Simulation summary

Q: What does r2SCAN+U give for Cr(PO4)F (P-1, No. 2)?
A: The elastic constant (C24) is 17.2 GPa, the elastic constant (C25) is -7.7 GPa, the elastic constant (C26) is 15.0 GPa, the elastic constant (C34) is -5.4 GPa, the elastic constant (C35) is -23.7 GPa and the elastic constant (C36) is 9.9 GPa.

Task: estimate the r2SCAN result for Ag3Ga4 (P-1, No. 2).
Answer: elastic constant (C45) -0.3 GPa, elastic constant (C46) -0.1 GPa and elastic constant (C56) 8.1 GPa

Q: What does r2SCAN give for ordered Na0.5Li0.5AsS2 (P1, No. 1)?
A: The elastic constant (C11) is 68.5 GPa, the elastic constant (C12) is 8.3 GPa, the elastic constant (C13) is 9.8 GPa, the elastic constant (C22) is 45.2 GPa, the elastic constant (C23) is 8.3 GPa and the elastic constant (C33) is 44.5 GPa.

Q: What does r2SCAN give for ordered LaIn0.5Al1.5 (Fmmm, No. 69)?
A: The elastic constant (C11) is 79.3 GPa, the elastic constant (C12) is 32.9 GPa, the elastic constant (C13) is 32.9 GPa, the elastic constant (C22) is 146 GPa, the elastic constant (C23) is 40.1 GPa and the elastic constant (C33) is 146 GPa.

Task: estimate the r2SCAN+U result for KV(SO4)2 (C2/m, No. 12).
Answer: elastic constant (C44) 18.7 GPa, elastic constant (C55) 16.9 GPa, elastic constant (C66) 29.6 GPa, elastic constant (C15) -7.7 GPa, elastic constant (C25) -5.3 GPa and elastic constant (C35) -5.4 GPa

Task: estimate the r2SCAN result for FeNi3 (R-3m, No. 166).
Answer: elastic constant (C11) 364 GPa, elastic constant (C12) 143 GPa, elastic constant (C13) 109 GPa, elastic constant (C33) 403 GPa, elastic constant (C44) 70.2 GPa and elastic constant (C14) 36.1 GPa

Task: estimate the r2SCAN+rVV10 result for C4H6O3 (P21/c).
Answer: elastic constant (C44) 5.7 GPa, elastic constant (C55) 9.2 GPa, elastic constant (C66) 11.4 GPa, elastic constant (C15) 2.7 GPa, elastic constant (C25) -1.8 GPa and elastic constant (C35) 9.7 GPa

Task: estimate the r2SCAN result for Ca2Cu2HfS5 (C2/m).
Answer: elastic constant (C11) 111 GPa, elastic constant (C12) 42.5 GPa, elastic constant (C13) 47.1 GPa, elastic constant (C22) 163 GPa, elastic constant (C23) 32.9 GPa and elastic constant (C33) 85.8 GPa

Task: estimate the r2SCAN result for Sr4ZnIn (P4/mmm, No. 123).
Answer: elastic constant (C11) 39.6 GPa, elastic constant (C12) 8.1 GPa, elastic constant (C13) 12.8 GPa, elastic constant (C33) 28.1 GPa, elastic constant (C44) 13.4 GPa and elastic constant (C66) 16.2 GPa

Q: What does r2SCAN give for MoNi2Rh (Pnma, No. 62)?
A: The elastic constant (C44) is 66.9 GPa, the elastic constant (C55) is 88.4 GPa and the elastic constant (C66) is 88.3 GPa.

Task: estimate the r2SCAN result for Y4Pd3Sn (Pmm2, No. 25).
Answer: elastic constant (C11) 85.6 GPa, elastic constant (C12) 80.6 GPa, elastic constant (C13) 63.6 GPa, elastic constant (C22) 110 GPa, elastic constant (C23) 70.0 GPa and elastic constant (C33) 128 GPa

Q: What does r2SCAN give for VCoGe (Pnma)?
A: The elastic constant (C11) is 248 GPa, the elastic constant (C12) is 113 GPa, the elastic constant (C13) is 91.9 GPa, the elastic constant (C22) is 265 GPa, the elastic constant (C23) is 113 GPa and the elastic constant (C33) is 324 GPa.

Q: What does r2SCAN+rVV10 give for CuSn2Sb3 (Cc, No. 9)?
A: The elastic constant (C44) is 20.0 GPa, the elastic constant (C55) is 21.2 GPa, the elastic constant (C66) is 25.6 GPa, the elastic constant (C15) is 7.2 GPa, the elastic constant (C25) is -6.8 GPa and the elastic constant (C35) is -0.2 GPa.

Q: What does r2SCAN+rVV10 give for SrYCuTe2S (Cmcm)?
A: The elastic constant (C44) is 31.6 GPa, the elastic constant (C55) is 28.3 GPa and the elastic constant (C66) is 41.6 GPa.

Task: estimate the r2SCAN+rVV10 result for AgCd2GaSe4 (Cm).
Answer: elastic constant (C46) -1.1 GPa

Q: What does r2SCAN give for Pt9In2Sb (P4/mmm)?
A: The elastic constant (C11) is 286 GPa, the elastic constant (C12) is 184 GPa, the elastic constant (C13) is 183 GPa, the elastic constant (C33) is 284 GPa, the elastic constant (C44) is 76.2 GPa and the elastic constant (C66) is 72.5 GPa.

Task: estimate the r2SCAN result for Sc2CoAl8 (P4/mmm).
Answer: elastic constant (C11) 212 GPa, elastic constant (C12) 46.3 GPa, elastic constant (C13) 49.9 GPa, elastic constant (C33) 208 GPa, elastic constant (C44) 81.7 GPa and elastic constant (C66) 74.4 GPa

Q: What does r2SCAN give for TiPdPt4 (Cmmm, No. 65)?
A: The elastic constant (C44) is 93.3 GPa, the elastic constant (C55) is 136 GPa and the elastic constant (C66) is 113 GPa.

Task: estimate the r2SCAN result for CoNi3Al4 (P4/mmm, No. 123).
Answer: elastic constant (C11) 242 GPa, elastic constant (C12) 142 GPa, elastic constant (C13) 141 GPa, elastic constant (C33) 261 GPa, elastic constant (C44) 138 GPa and elastic constant (C66) 140 GPa

Task: estimate the r2SCAN result for Sr3(AsO4)2 (R-3m, No. 166).
Answer: elastic constant (C11) 141 GPa, elastic constant (C12) 55.0 GPa, elastic constant (C13) 60.0 GPa, elastic constant (C33) 210 GPa, elastic constant (C44) 38.9 GPa and elastic constant (C14) -5.0 GPa

Q: What does r2SCAN give for Ti4GaC2S (P-6m2, No. 187)?
A: The elastic constant (C11) is 345 GPa, the elastic constant (C12) is 76.0 GPa, the elastic constant (C13) is 81.2 GPa, the elastic constant (C33) is 317 GPa and the elastic constant (C44) is 132 GPa.

Q: What does r2SCAN give for ScMnRu (Imma, No. 74)?
A: The elastic constant (C11) is 165 GPa, the elastic constant (C12) is 95.8 GPa, the elastic constant (C13) is 107 GPa, the elastic constant (C22) is 224 GPa, the elastic constant (C23) is 114 GPa and the elastic constant (C33) is 177 GPa.

Q: What does r2SCAN give for MgCu2In (P63/mmc)?
A: The elastic constant (C11) is 161 GPa, the elastic constant (C12) is 81.6 GPa, the elastic constant (C13) is 41.3 GPa, the elastic constant (C33) is 151 GPa and the elastic constant (C44) is 41.7 GPa.

Task: estimate the r2SCAN+U result for Mg4FeO5 (P-1, No. 2).
Answer: elastic constant (C45) -2.2 GPa, elastic constant (C46) 3.2 GPa and elastic constant (C56) -8.5 GPa

Q: What does r2SCAN give for Pd6AuSn (P4/mmm, No. 123)?
A: The elastic constant (C11) is 196 GPa, the elastic constant (C12) is 156 GPa, the elastic constant (C13) is 159 GPa, the elastic constant (C33) is 204 GPa, the elastic constant (C44) is 70.7 GPa and the elastic constant (C66) is 51.8 GPa.

Q: What does r2SCAN give for γ-Ag3SI?
A: The elastic constant (C15) is 0.0 GPa.

Task: estimate the r2SCAN result for Mg3PN (Pnma).
Answer: elastic constant (C44) 88.3 GPa, elastic constant (C55) 63.9 GPa and elastic constant (C66) 87.1 GPa

Task: estimate the r2SCAN result for Gd3CuO6 (P-1).
Answer: elastic constant (C44) 54.0 GPa, elastic constant (C55) 85.5 GPa, elastic constant (C66) 48.3 GPa, elastic constant (C14) 4.8 GPa, elastic constant (C15) -7.0 GPa and elastic constant (C16) -9.4 GPa

Q: What does r2SCAN+rVV10 give for PdSiTe4 (C2/m, No. 12)?
A: The elastic constant (C44) is 38.6 GPa, the elastic constant (C55) is 17.1 GPa, the elastic constant (C66) is 14.2 GPa, the elastic constant (C15) is -2.1 GPa, the elastic constant (C25) is -4.4 GPa and the elastic constant (C35) is -10.3 GPa.

Task: estimate the r2SCAN result for Y6P5Se (C2/m).
Answer: elastic constant (C44) 77.5 GPa, elastic constant (C55) 76.8 GPa, elastic constant (C66) 64.1 GPa, elastic constant (C15) -17.9 GPa, elastic constant (C25) 19.1 GPa and elastic constant (C35) 0.5 GPa

Task: estimate the r2SCAN result for CoRuTe4 (P21/c).
Answer: elastic constant (C44) 57.8 GPa, elastic constant (C55) 51.8 GPa, elastic constant (C66) 50.0 GPa, elastic constant (C15) -11.1 GPa, elastic constant (C25) -9.6 GPa and elastic constant (C35) 16.2 GPa

Task: estimate the r2SCAN result for Ta3VCr8 (P3m1, No. 156).
Answer: elastic constant (C11) 380 GPa, elastic constant (C12) 195 GPa, elastic constant (C13) 187 GPa, elastic constant (C33) 396 GPa, elastic constant (C44) 70.3 GPa and elastic constant (C14) 1.8 GPa